With DFT (r2SCAN), we obtain for amorphous Fe0.79Si0.09B0.12 (remark: a learned potential made the glass) a density of 7.154 g/cm³, a ⟨CN⟩ of 12.3, a mean bond distance of 2.512 angstrom and an energy of formation from the elements of -0.00109 eV per atom.

Calculations on amorphous Hf0.74Al0.26O1.87 with r2SCAN+rVV10 (remark: a learned potential made the glass) yield a density of 8.257 g/cm³, a Young's modulus E of 152 GPa, a cation coordination number (mean) of 6.03, a mean bond distance of 2.053 angstrom and an energy of formation from the elements of -3.60 eV per atom.

With r2SCAN+rVV10, we obtain for amorphous Ga0.09Ge0.11Te0.56Se0.24 (remark: a learned potential made the glass) a density of 5.200 g/cm³, a Young's modulus E of 19.3 GPa, a ⟨CN⟩ of 2.57, a mean bond distance of 2.610 angstrom and an energy of formation from the elements of -0.0887 eV per atom.

With r2SCAN+rVV10, we obtain for amorphous Al0.42Hf0.42Ti0.16O1.79 (remark: a learned potential made the glass) a density of 6.286 g/cm³, a Young's modulus E of 141 GPa, a cation coordination number (mean) of 5.51, a mean bond distance of 1.971 angstrom and an energy of formation from the elements of -3.45 eV per atom.

Calculations on amorphous Zr77Ti16B7 with DFT (r2SCAN) (remark: a learned potential made the glass) yield a density of 6.167 g/cm³, a ⟨CN⟩ of 11.9, a mean bond distance of 3.095 angstrom and an energy of formation from the elements of 0.0591 eV per atom.

Calculations on amorphous Ni67P25Co8 with DFT (r2SCAN) (remark: a learned potential made the glass) yield a density of 7.919 g/cm³, a ⟨CN⟩ of 11.6, a mean bond distance of 2.456 angstrom and an energy of formation from the elements of -0.325 eV per atom.

Calculations on amorphous Hf37Si27Al20Zr16 oxide with r2SCAN+rVV10 (remark: a learned potential made the glass) yield a density of 5.768 g/cm³, a Young's modulus E of 122 GPa, a cation coordination number (mean) of 5.32, a mean bond distance of 1.965 angstrom and an energy of formation from the elements of -3.38 eV per atom.

Calculations on amorphous Sn0.52Si0.23In0.19Zr0.06O1.905 with r2SCAN+rVV10 (remark: a learned potential made the glass) yield a density of 5.535 g/cm³, a Young's modulus E of 104 GPa, a cation coordination number (mean) of 5.40, a mean bond distance of 2.012 angstrom and an energy of formation from the elements of -2.12 eV per atom.

With r2SCAN+rVV10, we obtain for amorphous Zn0.44Si0.29In0.27O1.425 (remark: a learned potential made the glass) a density of 4.997 g/cm³, a Young's modulus E of 94.9 GPa, a cation coordination number (mean) of 4.56, a mean bond distance of 1.954 angstrom and an energy of formation from the elements of -2.12 eV per atom.

Calculations on amorphous Ti47Hf30Zr23 oxide with r2SCAN+rVV10 (remark: a learned potential made the glass) yield a density of 6.032 g/cm³, a Young's modulus E of 136 GPa, a cation coordination number (mean) of 6.13, a mean bond distance of 2.043 angstrom and an energy of formation from the elements of -3.51 eV per atom.

With r2SCAN+rVV10, we obtain for amorphous Hf0.32La0.3Si0.22Al0.16O1.77 (remark: a learned potential made the glass) a density of 6.036 g/cm³, a Young's modulus E of 107 GPa, a cation coordination number (mean) of 5.66, a mean bond distance of 2.140 angstrom and an energy of formation from the elements of -3.53 eV per atom.

Calculations on amorphous Zr41Hf23Y20Al16 oxynitride with 35% N with r2SCAN+rVV10 (remark: a learned potential made the glass) yield a density of 6.320 g/cm³, a Young's modulus E of 144 GPa, a cation coordination number (mean) of 5.83, a mean bond distance of 2.147 angstrom and an energy of formation from the elements of -2.91 eV per atom.